Calculated properties

We ran r2SCAN on lutetium sesquiselenide (Lu₂Se₃) (C2/c, No. 15) and found that its mean atomic volume is 26.9 Å³ per atom.
When Ba₃Cd₂Sb₄Sr (Cm, No. 8) is calculated with HSE06, the mean atomic volume is 37.1 Å³ per atom.